First-principles data

1. K2LiAlH6 (space group R-3m): r2SCAN, with faces that PET-OMat relaxed and DFT didn't energy of formation for a particle size of 5 nm, from surface slabs optimised solely by an ML potential -0.337 eV/atom
2. CaNi3O6 (space group C2/m), face: (0 0 1): r2SCAN+rVV10, with faces that PET-OMat relaxed and DFT didn't energy of formation for a particle size of 5 nm, from surface slabs optimised solely by an ML potential -1.489 eV/atom